r²SCAN predicts that Al6Ga12Cu (R-3) has a maximum ρλ over the transport axes of 14.0 ×10⁻¹⁶ Ω m².

r²SCAN predicts that Al5Zn2Ag5 (C2/m) has a DOS(EF) of 0.27 per eV per atom.

r²SCAN predicts that Pt2Pd3Mn (Cmmm) has a Mn 3d orbital occupancy per atom of 5.4, an occupied Mn 3d band center relative to the Fermi level of -2.85 eV, a Pd 4d orbital occupancy per atom of 9.3, an occupied Pd 4d band center relative to the Fermi level of -2.86 eV, a Pt 5d orbital occupancy per atom of 9.0 and an occupied Pt 5d band center relative to the Fermi level of -3.02 eV.

r²SCAN gives Ir3Ni2V3 (Immm) a V 3d PDOS at EF (states/eV/V atom) of 1.15, a Ni 3d PDOS at EF (states/eV/Ni atom) of 0.73 and an Ir 5d PDOS at EF (states/eV/Ir atom) of 0.47.

r²SCAN gives Hf4NS5 (C2/m) an optical dielectric constant (real part, 633 nm) of 13 and an ε2 at 633 nm of 20.

HSE06 gives FeOF (P21) a maximum absolute site-projected moment within Fe spheres of 3.91 μB. Experimentally, FeOF (P42/mnm) has an ordered moment of 4.8 μB (for Fe, 4.2 K).

r2SCAN+U gives FeIrO4 (P2/c) a modulus of the Fe atomic spin moment with SO coupling of 3.87 μB, a modulus of the Ir atomic spin moment with SO coupling of 0.52 μB and a total ms (with SOC) of 3.33 μB per formula unit.

r²SCAN predicts that CaRhAl (Pnma) has a first-neighbor distance r(Rh–Al) of 2.53 Å and a first-neighbor distance r(Ca–Rh) of 2.95 Å.

r²SCAN predicts that AgSn2 (I4/mmm) has a lightness (L*) of 93, a colour parameter a* of 0.00, a CIELAB b* of 2 and a C* (CIELAB color) of 2.

r²SCAN gives Cd16Au7Na6 (Fm-3m) a first-neighbor distance r(Au–Cd) of 2.79 Å and a first-neighbor distance r(Na–Cd) of 3.22 Å.

r²SCAN predicts that CaHfZn17 (R3m) has an interband ε2 at 0.5 eV of 125, an interband ε2 at 0.75 eV of 78, an interband ε2 at 1 eV of 52, an interband ε2 at 1.25 eV of 34, an interband ε2 at 1.5 eV of 33 and an interband ε2 at 2 eV of 28.

r2SCAN+U gives NiZn2K3F9 (P-3m1) an effective mass of electrons of 6.90 m_0.

r²SCAN gives Sr2N2Br (C2/c) an average net Bader charge per Sr atom of 1.45 e, an average net Bader charge per N atom of -1.03 e and an average net Bader charge per Br atom of -0.86 e.

r²SCAN gives CaSiN2 (Pna21) a Si 3p orbital occupancy per atom of 1.2, a silicon 3p band centre (filled states only, valence band top at zero) of -4.43 eV, a N 2p orbital occupancy per atom of 4.7 and a nitrogen 2p band centre (filled states only, valence band top at zero) of -2.47 eV.

r²SCAN gives Cs2TlF6 (Fm-3m) an optical dielectric constant (real part, 633 nm) of 4.5 and an ε2 at 633 nm of 0.04.

r²SCAN gives MnFe (P-3m1) an interband ε2 at 0.5 eV of 109, an interband ε2 at 0.75 eV of 59, an interband ε2 at 1 eV of 41, an interband ε2 at 1.25 eV of 31, an interband ε2 at 1.5 eV of 23 and an interband ε2 at 2 eV of 21.

r2SCAN+U predicts that MnCoP4O12 (C2/c) has a Mn NQCC (absolute value) of 12.9 MHz and a max. NQR freq. (Mn) of 3.58 MHz.

r²SCAN gives CuRh2V (Fm-3m) a V 3d orbital occupancy per atom of 3.7, an occupied V 3d band center relative to the Fermi level of -2.88 eV, a Rh 4d orbital occupancy per atom of 8.3, an occupied Rh 4d band center relative to the Fermi level of -3.32 eV, a Cu 3d orbital occupancy per atom of 9.7 and an occupied Cu 3d band center relative to the Fermi level of -2.79 eV.

r²SCAN gives ZrTe3O8 (Ia-3) a band gap pressure coefficient of -11.5 meV/GPa, a computed band gap volume deformation potential of 0.36 eV, a computed volume deformation potential of the minimum direct band gap of 0.36 eV and a B of 31.5 GPa.

r²SCAN predicts that ScTiRuRh (P4mm) has an interband ε2 at 3 eV of 19 and an interband ε2 at 5 eV of 12.

r2SCAN+rVV10 predicts that UYK2S4 (P2/m) has a DOS(EF) (with SOC) of 0.10 per eV per atom.

r²SCAN predicts that Pb3La4 (I-43d) has a first-neighbor distance r(La–Pb) of 3.28 Å.

r2SCAN+U gives MgCuP2O7 (C2) a convex hull distance ΔE_hull of 21 meV per atom and a crystallographic density Dx of 3.70 g/cc.

r2SCAN+rVV10 gives C14H20FNOS (P21) a band gap pressure coefficient of -45.0 meV/GPa, a computed band gap volume deformation potential of 0.49 eV, a computed volume deformation potential of the minimum direct band gap of 0.47 eV and a B of 11.0 GPa.